- HfSiO4 (space group I41/amd), Si on Hf's site next to interstitial H, charge 0, spin 1/2, about C1 symmetry, nucleus: O with 1 Si at 1.61 Å and 1 Hf at 2.15 Å, 2.54 Å from the atom with the most spin: DD-PBE0 on HSE06 geometries (remark: this charge is never the stable one) isotropic hyperfine interaction with the oxygen-17 nucleus -78.0 MHz, electron–nuclear dipolar coupling constant T for ¹⁷O (A∥ = A_iso + 2T) -7.78 MHz, local spin population from Voronoi analysis 0.058 electrons